| formula | symmetry | functional | DOS at the Fermi level [per eV per atom] |
|---|---|---|---|
| Zr2MoIr | #123 | r²SCAN | 0.69 |
| Ba3Ag2Ge4 | #12 | r²SCAN | 0.55 |
| Ba3BiSc2O9 | #164 | r²SCAN | 0.32 |
| TiTa | #123 | r²SCAN | 1.43 |
| YNb2Ga4 | #139 | r²SCAN | 0.37 |
| PuOs2Si2 | #139 | r²SCAN | 0.76 |
| Sc3Rh2Ag | P4/mmm | r²SCAN | 0.48 |
| Au2Ga3 | #164 | r²SCAN | 0.33 |
| BaIrPd2Ga4 | #166 | r²SCAN | 0.45 |
| Co5Cu | #38 | r²SCAN | 0.68 |
| La12Co6Ga | #204 | r²SCAN | 0.81 |
| Mo2Co3Ir3 | Pm | r²SCAN | 0.54 |
| La5RuPt2 | #12 | r²SCAN | 0.73 |
| In2MoTeO8 | #65 | r²SCAN | 0.038 |
| TbPt2Ge2 | #129 | r²SCAN | 0.50 |
| IrPd2Sn4 | #166 | r²SCAN | 0.33 |
| RhNb3S6 | #182 | r²SCAN | 0.29 |
| CoPt2 | #71 | r²SCAN | 0.66 |
| LaMg3In2 | #12 | r²SCAN | 0.38 |
| Ta4GaSi | #124 | r²SCAN | 0.54 |
| Y2MnAl3 | #194 | r²SCAN | 0.58 |
| CaRhIn6 | #123 | r²SCAN | 0.31 |
| ordered Mg0.625Hg0.375 | #193 | r²SCAN | 0.26 |
| Ti5Ga4 | #193 | r²SCAN | 0.84 |